1. cubic CaZn3Sn4O12 in Im-3, no. 204: DFT-r2SCAN V_zz(Ca) 0.00 ×10²¹ V/m², V_zz(Zn) 17.9 ×10²¹ V/m², EFG asymmetry parameter η at the Zn site 0.09, magnitude of the Zn quadrupole coupling constant 52.8 MHz, highest-frequency Zn NQR line 15.8 MHz, V_zz(Sn) -0.92 ×10²¹ V/m²
2. CuInGeS4 in I-4: DFT-r2SCAN V_zz(Cu) 0.45 ×10²¹ V/m², EFG asymmetry parameter η at the Cu site 0.00, magnitude of the Cu quadrupole coupling constant 2.40 MHz, highest-frequency Cu NQR line 1.20 MHz, V_zz(In) 1.73 ×10²¹ V/m², EFG asymmetry parameter η at the In site 0.00
3. orthorhombic Y2ScIrGa3Ge2 in Amm2, no. 38: DFT-r2SCAN V_zz(Y) 2.69 ×10²¹ V/m², EFG asymmetry parameter η at the Y site 0.38, V_zz(Sc) 1.35 ×10²¹ V/m², EFG asymmetry parameter η at the Sc site 0.44, magnitude of the Sc quadrupole coupling constant 7.18 MHz, highest-frequency Sc NQR line 1.51 MHz
4. Y2MnAgC in P4/mmm: DFT-r2SCAN V_zz(Y) -17.8 ×10²¹ V/m², EFG asymmetry parameter η at the Y site 0.18, V_zz(Mn) -18.7 ×10²¹ V/m², EFG asymmetry parameter η at the Mn site 0.00, magnitude of the Mn quadrupole coupling constant 149 MHz, highest-frequency Mn NQR line 44.7 MHz
5. rhombohedral Au2GeBi in R3m, no. 160: DFT-r2SCAN V_zz(Ge) 5.13 ×10²¹ V/m², EFG asymmetry parameter η at the Ge site 0.00, magnitude of the Ge quadrupole coupling constant 24.3 MHz, highest-frequency Ge NQR line 4.05 MHz, V_zz(Bi) -1.95 ×10²¹ V/m², EFG asymmetry parameter η at the Bi site 0.00
6. Sc4IrZn2Al in R-3m: DFT-r2SCAN V_zz(Zn) 0.81 ×10²¹ V/m², EFG asymmetry parameter η at the Zn site 0.00, magnitude of the Zn quadrupole coupling constant 2.39 MHz, highest-frequency Zn NQR line 0.717 MHz, V_zz(Al) -0.86 ×10²¹ V/m², EFG asymmetry parameter η at the Al site 0.00
7. Mg30CdZnO32 in P4/mmm: DFT-r2SCAN V_zz(Cd) 1.03 ×10²¹ V/m², EFG asymmetry parameter η at the Cd site 0.00, V_zz(Zn) -5.10 ×10²¹ V/m², EFG asymmetry parameter η at the Zn site 0.00, magnitude of the Zn quadrupole coupling constant 15.0 MHz, highest-frequency Zn NQR line 4.51 MHz
8. orthorhombic FeCoP in Pnma, no. 62: DFT-r2SCAN V_zz(Fe) -5.98 ×10²¹ V/m², EFG asymmetry parameter η at the Fe site 0.83, V_zz(Co) -0.71 ×10²¹ V/m², EFG asymmetry parameter η at the Co site 0.65, magnitude of the Co quadrupole coupling constant 7.25 MHz, highest-frequency Co NQR line 1.48 MHz
9. trigonal BaSr2As2 in P-3m1, no. 164: r2SCAN+rVV10 V_zz(Ba) 1.96 ×10²¹ V/m², EFG asymmetry parameter η at the Ba site 0.00, magnitude of the Ba quadrupole coupling constant 11.2 MHz, highest-frequency Ba NQR line 5.59 MHz, V_zz(Sr) 3.65 ×10²¹ V/m², EFG asymmetry parameter η at the Sr site 0.00
10. monoclinic Cd(VO)2(PO4)2 in P2_1/c, no. 14: r2SCAN+U V_zz(Cd) -3.97 ×10²¹ V/m², EFG asymmetry parameter η at the Cd site 0.52
11. cubic RbNa3Pa4S12 in Im-3, no. 204: r2SCAN+rVV10 V_zz(Rb) 0.00 ×10²¹ V/m², V_zz(Na) 1.43 ×10²¹ V/m², EFG asymmetry parameter η at the Na site 0.11, magnitude of the Na quadrupole coupling constant 3.59 MHz, highest-frequency Na NQR line 1.80 MHz, V_zz(Pa) -1.33 ×10²¹ V/m²
12. YHf4Rh5 in P4/mmm: DFT-r2SCAN V_zz(Y) -9.47 ×10²¹ V/m², EFG asymmetry parameter η at the Y site 0.00